Computed values

* amorphous 1:2:1 indium-gallium-zinc oxide, Ga atom (neighbours O at 1.85, 1.87, 1.88, 2.08 and 2.14 Å; nearest metal In at 2.99 Å), pristine, quenched model 7: r2SCAN meta-GGA (remark: not checked against measurements; a learned potential made the glass) initial-state chemical shift of the Ga 1s binding energy from its mean in the defect-free film 0.10 eV
* amorphous In-Ga-Zn oxide (In:Ga:Zn = 1:4:1), Ga atom (with a share of the trapped electrons; neighbours O at 1.83 and 1.95 Å; H at 2.14 Å; nearest metal In at 2.68 Å; 2.06 Å from the defect) at an O vacancy holding one H (charge -1; as H on metal; the missing O was bonded to 3 Ga; nearest metals Ga at 1.5 Å, Ga at 2.1 Å, Ga at 2.4 Å, Ga at 3.7 Å and Ga at 3.8 Å): r2SCAN meta-GGA (remark: not checked against measurements; a learned potential made the glass; metals trap two of the electrons, and in HSE06 such forms are almost never as stable as charge +1; without the cell's charged background, about 0.2 eV higher per unit of positive charge; with the core hole its sign may differ) initial-state chemical shift of the Ga 1s binding energy from its mean in the defect-free film 0.22 eV, Ga 1s binding energy shift in the initial-state approximation, relative to the same atom without the defect 0.45 eV
* amorphous Ga2O3, Ga atom (bonded to 4 O; 3.20 Å from the defect) at interstitial H (charge -1; as a hydroxyl; nearest metals Ga at 2.5 Å, Ga at 2.5 Å, Ga at 2.7 Å, Ga at 3.2 Å and Ga at 3.2 Å): r2SCAN meta-GGA (remark: not checked against measurements; a learned potential made the glass; metals trap two of the electrons; without the cell's charged background, about 0.2 eV higher per unit of positive charge; with the core hole its sign may differ) initial-state chemical shift of the Ga 1s binding energy from its mean in the defect-free film -0.12 eV, Ga 1s binding energy shift in the initial-state approximation, relative to the same atom without the defect -0.04 eV
* amorphous gallium-zinc oxide (5:1 Ga:Zn), Ga atom (bonded to 4 O; 3.20 Å from the defect) at interstitial H (charge -1; as a hydroxyl; nearest metals Ga at 2.4 Å, Ga at 2.5 Å, Ga at 2.6 Å, Ga at 3.1 Å and Ga at 3.2 Å): r2SCAN meta-GGA (remark: not checked against measurements; a learned potential made the glass; metals trap two of the electrons; includes a lasting rearrangement of the glass; without the cell's charged background, about 0.2 eV higher per unit of positive charge; with the core hole its sign may differ) initial-state chemical shift of the Ga 1s binding energy from its mean in the defect-free film 0.26 eV, Ga 1s binding energy shift in the initial-state approximation, relative to the same atom without the defect 0.10 eV
* amorphous indium-gallium oxide (1:2 In:Ga), Ga atom (bonded to 5 O; 3.57 Å from the defect) at interstitial H (charge -1; as H on metal; nearest metals In at 1.8 Å, Ga at 2.3 Å, Ga at 2.5 Å, In at 3.0 Å and In at 3.1 Å): r2SCAN meta-GGA (remark: not checked against measurements; a learned potential made the glass; usually not the lowest form at this charge; without the cell's charged background, about 0.2 eV higher per unit of positive charge; with the core hole its sign may differ) initial-state chemical shift of the Ga 1s binding energy from its mean in the defect-free film -0.17 eV, Ga 1s binding energy shift in the initial-state approximation, relative to the same atom without the defect -0.04 eV
* amorphous gallium-zinc oxide (1:2 Ga:Zn), Ga atom (bonded to 4 O; 3.03 Å from the defect) at an O vacancy holding one H (charge -1; as H on metal; the missing O was bonded to 1 Ga and 3 Zn; nearest metals Ga at 1.7 Å, Zn at 1.9 Å, Zn at 2.1 Å, Zn at 2.3 Å and Ga at 3.5 Å): r2SCAN meta-GGA (remark: not checked against measurements; a learned potential made the glass; metals trap two of the electrons, and in HSE06 such forms are almost never as stable as charge +1; without the cell's charged background, about 0.2 eV higher per unit of positive charge; with the core hole its sign may differ) initial-state chemical shift of the Ga 1s binding energy from its mean in the defect-free film -0.12 eV, Ga 1s binding energy shift in the initial-state approximation, relative to the same atom without the defect -0.16 eV
* amorphous In-Ga-Zn oxide (In:Ga:Zn = 10:1:1), Ga atom (with a share of the trapped electrons; neighbours O at 1.91, 1.92 and 1.96 Å; nearest metal In at 2.80 Å; 1.59 Å from the defect) at an O vacancy with one H 3.3 Å away (charge -1; as H on metal; the missing O was bonded to 2 Ga and 1 Zn; the metals nearest to the vacant site are Ga at 1.6 Å, In at 2.0 Å, Ga at 2.2 Å, Zn at 3.3 Å and In at 3.7 Å): r2SCAN meta-GGA (remark: not checked against measurements; a learned potential made the glass; it may ionize in a larger cell; metals trap two of the electrons, and in HSE06 such forms are almost never as stable as charge +1; includes a lasting rearrangement of the glass; without the cell's charged background, about 0.2 eV higher per unit of positive charge; with the core hole its sign may differ) initial-state chemical shift of the Ga 1s binding energy from its mean in the defect-free film 0.05 eV, Ga 1s binding energy shift in the initial-state approximation, relative to the same atom without the defect 0.12 eV
* amorphous Ga-Zn oxide (Ga:Zn = 1:1), Ga atom (bonded to 4 O; 3.67 Å from the defect) at an O vacancy (charge 0; the missing O was bonded to 1 Ga and 2 Zn; nearest metals Ga at 1.4 Å, Zn at 1.5 Å, Zn at 1.8 Å, Ga at 3.3 Å and Ga at 3.4 Å): r2SCAN meta-GGA (remark: not checked against measurements; a learned potential made the glass; with the core hole its sign may differ) initial-state chemical shift of the Ga 1s binding energy from its mean in the defect-free film -0.13 eV, Ga 1s binding energy shift in the initial-state approximation, relative to the same atom without the defect -0.09 eV